{"formula": "AgYBaSSe₂", "sg": "Cmcm, #63", "case": "P atom occupying a Se lattice site, 1/12 substitution", "xc": "DFT (r2SCAN)", "lattice constant a [Å]": 4.232, "lattice parameter b [Å]": 14.02, "cell length c [Å]": 10.51, "average distance from the dopant site to its 3 nearest neighbors [Å]": 2.692, "per-atom volume change ΔV/V0 [%]": -0.483}
{"formula": "AlBa₃O₅", "sg": "I4/mcm, #140", "case": "Y atom occupying a Ba lattice site (10-fold site), 1/24 substitution", "xc": "GAM", "D(E) averaged from about 0.4 eV below to about 0.4 eV above EF [states/eV per atom]": 0.834}
{"formula": "AlIn₅As₆ (10-10)", "sg": "P31m, #157", "case": "19.1 Å thick", "xc": "hybrid DFT (HSE06)", "conduction band minimum below the vacuum level [eV]": 4.04}
{"formula": "Ca₂Sr₅ (100)", "sg": "C2/c, #15", "case": "9.1 Å thick", "xc": "DFT (PBEsol)", "remark": "doubtful", "D(E) averaged from about 0.2 eV below to about 0.2 eV above EF [states/eV per atom]": 1.525}
{"formula": "Zn₄Pt₅Fe (101)", "sg": "P4/mmm, #123", "case": "11.1 Å thick", "xc": "DFT (PBEsol)", "D(E) averaged from about 0.2 eV below to about 0.2 eV above EF [states/eV per atom]": 0.457, "spin polarization around the Fermi energy [%]": -27.87, "maximum local spin moment [μ_B]": 3.095}
{"formula": "Cd₂SeTe", "sg": "Cm, #8", "xc": "HSE12s", "calculated largest Eg near the Fermi energy [eV]": 1.400, "calculated highest occupied to lowest unoccupied eigenvalue gap [eV]": 1.400}
{"formula": "WSTe", "sg": "P1, #1", "xc": "r2SCAN+rVV10", "lattice constant a [Å]": 3.345, "lattice parameter b [Å]": 5.770, "cell length c [Å]": 14.05}
{"formula": "PtCaGeSi₂", "sg": "I4mm, #107", "xc": "DFT (r2SCAN)", "lattice constant a [Å]": 4.285, "cell length c [Å]": 9.995, "density ρ [g/cm3]": 6.587, "mean NN distance [Å]": 2.568, "shortest interatomic distance [Å]": 2.396}
{"formula": "MoB (molybdenum monoboride)", "sg": "C2/c, #15", "case": "Ru atom occupying a Mo lattice site, 1/14 substitution", "xc": "DFT (PBEsol)", "D(E) averaged from about 0.4 eV below to about 0.4 eV above EF [states/eV per atom]": 0.447}
{"formula": "C40 chromium disilicide", "sg": "P6₂22, #180", "case": "Nb atom occupying a Si lattice site, 1/18 substitution", "xc": "DFT (PBEsol)", "substitutional energy [eV]": 2.43}
{"formula": "InAl₂Sn₃Ba₆", "sg": "Cm, #8", "xc": "PET-OMat-S (machine-learned potential)", "bulk modulus K [GPa]": 15}
{"formula": "SrBa", "sg": "P6₃/mmc, #194", "case": "neutral N interstitial defect, calculated in a cell of 36 atoms", "xc": "DFT (LDA)", "D(E) averaged from about 0.4 eV below to about 0.4 eV above EF [states/eV per atom]": 1.247}